DFT (LDA) run on polar o-Hf0.5Zr0.5O2 with 6.25% of the cations replaced by Ba and 3.12% of the O sites left vacant as compensation, (111) film at 0% biaxial strain, one quasi-random Hf15Zr15Ba2O62 cell, lowest unconstrained path found for polarization reversal in 32 formula units (remark: not checked against measurements; the path passes a structure below both polar states) finished: switching barrier Eb = 23.2 meV per formula unit
DFT-HSE06 run on unsaturated bond on a Si atom bonded to three other Si atoms, close to the interface of HfO2 on Si(001), 0.7 Å into the Si from interface 2, the lower (001) face of Si against HfO2, total charge 0, reaction: Si-H → H in one of that atom's back bonds (remark: one path at one site in one model; this method missed its lab check) finished: ETS − EIS = 1.29 eV